Calculated properties

## the reaction CH3C(C)CHC(CH3)CH2O* + O* → CH3C(C)CHC(CH3)CHO* + OH* on Ru(10-11)
r2SCAN+rVV10//rev-vdW-DF2 results
remark: not checked against measurements
reaction energy (each species adsorbed separately): -0.28 eV

## the reaction CHC(C)O* → CC(C)O* + H* on Mo(111)
rev-vdW-DF2 results
remark: not checked against measurements
reaction energy (each species adsorbed separately): 0.38 eV